DFT results

* La2(CN2)3 (C2/c): DD-r²SCANH with spin-orbit coupling calculated band gap 4.80 eV
* ZnKAs (P6_3/mmc): an optimally tuned hybrid with spin-orbit coupling calculated band gap 1.38 eV
* Be2HgTe3 (Cc): HSE06 hybrid DFT calculated band gap 2.12 eV
* SrGeO4H2 (I-42d): HSE06 hybrid DFT calculated band gap 6.17 eV